Computed values

| crystal | symmetry | functional | avg. distance from Cs to its 15 NNs [angstrom] | avg. distance from Rb to its 15 NNs [angstrom] |
|---|---|---|---|---|
| ordered Cs$_{1.5}$Rb$_{0.5}$CdPb | Pm | HSE | 4.373 | 4.376 |